First-principles data

Sr2Ga2F10·H2O [Cmce]; r2SCAN; unsigned quadrupole coupling constant (QCC) of H 0.218 MHz; H NQR frequency ν_NQR (highest line) 0.171 MHz
NiAs-type RhBi; r2SCAN; reflectance trough wavelength 440 nm; reflectivity at the dip 41 %
U2RuC2 [I4/mmm]; r2SCAN; interband part of Im ε(ω) at a photon energy of 0.5 eV 82; interband part of Im ε(ω) at a photon energy of 0.75 eV 43; interband part of Im ε(ω) at a photon energy of 1 eV 31; interband part of Im ε(ω) at a photon energy of 1.25 eV 33; interband part of Im ε(ω) at a photon energy of 1.5 eV 32; interband part of Im ε(ω) at a photon energy of 2 eV 21
K2BaPa2O7 [I4/mmm]; r2SCAN; computed energy band gap 3.52 eV